According to r2SCAN, Zr3Ir [Pm-3n] (remark: doubtful: the cell is unstable against strain in DFT) has an elastic constant C11 of 177.0 GPa, an elastic constant C12 of 129.9 GPa and an elastic constant C44 of -64.30 GPa.
At the PBEsol level, tetragonal MoZr2Ge2 [P4/mbm, tetragonal] (remark: doubtful) shows an elastic constant C11 of 270.6 GPa and an elastic constant C12 of 149.6 GPa.
According to MACE-MPA-0 (machine-learned potential), tetragonal Zr2Ca2N5 [P4/mmm, tetragonal] (in the Ba2Zr2N5 lattice) has an elastic constant C11 of 58.68 GPa, an elastic constant C12 of 46.03 GPa, an elastic constant C13 of 12.87 GPa, an elastic constant C33 of 48.40 GPa and an elastic constant C44 of -13.84 GPa.
According to MACE-MPA-0 (machine-learned potential), tetragonal Al2Mn2Y [I4/mmm, tetragonal] (remark: not the ground state) has an elastic constant C11 of 70.36 GPa, an elastic constant C12 of 70.48 GPa, an elastic constant C13 of 61.17 GPa, an elastic constant C33 of 118.2 GPa and an elastic constant C44 of 59.06 GPa.
At the WC level, Na2CAs2 [I4/mmm] (remark: doubtful: the cell is unstable against strain in DFT) shows an elastic constant C11 of 37.80 GPa, an elastic constant C12 of 7.57 GPa, an elastic constant C13 of 5.97 GPa, an elastic constant C33 of 4.11 GPa and an elastic constant C44 of -4.97 GPa.
According to PET-OMat-S (machine-learned potential), trigonal NiCo2RuGe2 [P3m1, trigonal] has an elastic constant C11 of 269.3 GPa, an elastic constant C12 of 208.3 GPa, an elastic constant C13 of 115.6 GPa, an elastic constant C33 of 335.4 GPa and an elastic constant C44 of 35.54 GPa.
According to MACE-MPA-0 (machine-learned potential), tetragonal Cu2Fe5Cr [I4/mmm, tetragonal] has an elastic constant C11 of 140.8 GPa, an elastic constant C12 of 161.2 GPa, an elastic constant C13 of 100.3 GPa, an elastic constant C33 of 166.4 GPa and an elastic constant C44 of 97.17 GPa.
At the HSE06 level, tetragonal Ni2CoTiGe2 [P4mm, tetragonal] (remark: doubtful: the cell is unstable against strain in DFT) shows an elastic constant C11 of -78.60 GPa, an elastic constant C12 of 333.0 GPa, an elastic constant C13 of 102.5 GPa, an elastic constant C33 of 267.4 GPa and an elastic constant C44 of 48.60 GPa.
At the LDA level, cubic tantalum metal [Fm-3m, cubic] (remark: doubtful: the cell is unstable against strain in DFT) shows an elastic constant C11 of 80.87 GPa, an elastic constant C12 of 274.7 GPa and an elastic constant C44 of 25.25 GPa.
At the PET-OMat-S (machine-learned potential) level, trigonal VLiCs2I6 [P-3m1, trigonal] shows an elastic constant C11 of 17.55 GPa, an elastic constant C12 of 6.32 GPa, an elastic constant C13 of 1.04 GPa, an elastic constant C33 of 20.10 GPa and an elastic constant C44 of -0.16 GPa.
At the PET-OMAD-S (machine-learned potential) level, LuCu4 [I4/m] (on the lattice of LuAg4) shows an elastic constant C11 of 47.27 GPa, an elastic constant C12 of 3.53 GPa, an elastic constant C13 of 20.76 GPa, an elastic constant C33 of 27.67 GPa and an elastic constant C44 of 20.73 GPa.
According to PBEsol, tetragonal AlCa2NaSe4 [I-42m, tetragonal] (remark: doubtful: the cell is unstable against strain in DFT) has an elastic constant C11 of 67.97 GPa, an elastic constant C12 of 24.77 GPa, an elastic constant C13 of 20.44 GPa, an elastic constant C33 of 15.70 GPa and an elastic constant C44 of 4.90 GPa.
At the HSE06 level, Ru6BSi2 [P-62m] (remark: doubtful: the cell is unstable against strain in DFT) shows an elastic constant C11 of 311.4 GPa, an elastic constant C12 of 423.8 GPa, an elastic constant C13 of 191.9 GPa, an elastic constant C33 of 542.2 GPa and an elastic constant C44 of 178.2 GPa.
According to PBEsol, MgMoO4 [I41/a] has an elastic constant C11 of 174.9 GPa, an elastic constant C12 of 72.69 GPa, an elastic constant C13 of 78.82 GPa, an elastic constant C33 of 130.2 GPa and an elastic constant C44 of 13.49 GPa.
According to rVV10, tetragonal CClAs [I4mm, tetragonal] (pressurized to 1.5 GPa) has an elastic constant C11 of 13.83 GPa, an elastic constant C12 of 19.04 GPa, an elastic constant C13 of 7.06 GPa, an elastic constant C33 of 45.17 GPa and an elastic constant C44 of -4.28 GPa.
According to EAM (force field), Ti3Co4Al [P4/mmm] has an elastic constant C11 of 195.6 GPa, an elastic constant C12 of 39.73 GPa, an elastic constant C13 of 121.5 GPa, an elastic constant C33 of 117.7 GPa and an elastic constant C44 of 75.76 GPa.
At the r2SCAN level, hexagonal AuAgNa2S2 [P-6m2, hexagonal] (remark: doubtful: the cell is unstable against strain in DFT) shows an elastic constant C11 of 14.62 GPa, an elastic constant C12 of 179.0 GPa, an elastic constant C13 of 17.83 GPa, an elastic constant C33 of 37.08 GPa and an elastic constant C44 of 10.71 GPa.
At the MACE-MPA-0 (machine-learned potential) level, tetragonal Ta2YLaO8 [I-4, tetragonal] shows an elastic constant C11 of 210.9 GPa, an elastic constant C12 of 119.8 GPa, an elastic constant C13 of 75.44 GPa, an elastic constant C33 of 172.6 GPa and an elastic constant C44 of 30.00 GPa.
According to HSE06, tetragonal Cu2Pt3Fe [P4/mmm, tetragonal] (remark: doubtful: the cell is unstable against strain in DFT) has an elastic constant C11 of 198.7 GPa, an elastic constant C12 of 220.6 GPa, an elastic constant C13 of 176.5 GPa, an elastic constant C33 of 262.8 GPa and an elastic constant C44 of 103.8 GPa.
At the SevenNet-l3i5 (machine-learned potential) level, tetragonal CoLaSb [I4_1md, tetragonal] (in the LaCoAs lattice) shows an elastic constant C11 of 168.6 GPa, an elastic constant C12 of 136.3 GPa, an elastic constant C13 of 178.3 GPa, an elastic constant C33 of 229.7 GPa and an elastic constant C44 of -14.87 GPa.
According to HSE12s, tetragonal PbCo2V [I4/mmm, tetragonal] (in the VCo2Ge lattice) (remark: doubtful: a label or description may not fit the structure that was computed) has an elastic constant C11 of 302.9 GPa and an elastic constant C12 of 475.7 GPa.
At the PET-OMAD-S (machine-learned potential) level, rhombohedral GaVS2 [R-3m, rhombohedral] shows an elastic constant C11 of 115.0 GPa, an elastic constant C12 of 40.02 GPa, an elastic constant C13 of 16.29 GPa, an elastic constant C33 of 106.9 GPa and an elastic constant C44 of -6.05 GPa.
According to SevenNet-l3i5 (machine-learned potential), cubic Ga6Cs [Pm-3m, cubic] has an elastic constant C11 of 38.38 GPa, an elastic constant C12 of 14.37 GPa and an elastic constant C44 of -3.17 GPa.
At the PET-OMat-S (machine-learned potential) level, Hf2FeMg [P4/mmm] shows an elastic constant C11 of 160.8 GPa, an elastic constant C12 of 36.11 GPa, an elastic constant C13 of 59.59 GPa, an elastic constant C33 of 91.47 GPa and an elastic constant C44 of 33.52 GPa.
According to PBEsol, tetragonal wolfram [I4/mmm, tetragonal] (remark: doubtful: the cell is unstable against strain in DFT) has an elastic constant C11 of 503.9 GPa, an elastic constant C12 of 200.4 GPa, an elastic constant C13 of 235.4 GPa, an elastic constant C33 of 404.9 GPa and an elastic constant C44 of 33.10 GPa.
At the PET-MAD-S 1.6 (machine-learned potential) level, Sc2AuGe3 [P3m1] shows an elastic constant C11 of 111.1 GPa, an elastic constant C12 of 117.2 GPa, an elastic constant C13 of 69.17 GPa, an elastic constant C33 of 95.53 GPa and an elastic constant C44 of 37.33 GPa.
According to PET-OMat-S (machine-learned potential), trigonal Ta4Au3Co [P-3m1, trigonal] has an elastic constant C11 of 166.6 GPa, an elastic constant C12 of 164.4 GPa, an elastic constant C13 of 136.7 GPa, an elastic constant C33 of 178.7 GPa and an elastic constant C44 of 71.34 GPa.
According to r2SCAN, Fe6Ga2N [Fm-3m] (remark: doubtful: the cell is unstable against strain in DFT) has an elastic constant C11 of 102.5 GPa, an elastic constant C12 of 145.2 GPa and an elastic constant C44 of 55.75 GPa.
According to PET-OMat-S (machine-learned potential), tetragonal BiNiNO [P4/nmm, tetragonal] has an elastic constant C11 of 193.4 GPa, an elastic constant C12 of 110.9 GPa, an elastic constant C13 of 53.54 GPa, an elastic constant C33 of 141.5 GPa and an elastic constant C44 of -0.37 GPa.
According to PBEsol, hexagonal zirconium dialuminide [P6_222, hexagonal] (remark: doubtful: the cell is unstable against strain in DFT) has an elastic constant C11 of 10.15 GPa, an elastic constant C12 of 148.5 GPa, an elastic constant C13 of 67.99 GPa, an elastic constant C33 of 200.1 GPa and an elastic constant C44 of -115.2 GPa.
According to MACE-MPA-0 (machine-learned potential), rhombohedral Co4Fe3 [R3, rhombohedral] has an elastic constant C11 of 244.9 GPa, an elastic constant C12 of 108.9 GPa, an elastic constant C13 of 76.06 GPa, an elastic constant C33 of 285.1 GPa and an elastic constant C44 of 32.08 GPa.
According to r2SCAN, tetragonal Lu2Sr2O5 [P4/mmm, tetragonal] (remark: doubtful: the cell is unstable against strain in DFT) has an elastic constant C11 of 154.5 GPa, an elastic constant C12 of 165.5 GPa, an elastic constant C13 of 63.21 GPa, an elastic constant C33 of 139.6 GPa and an elastic constant C44 of 34.12 GPa.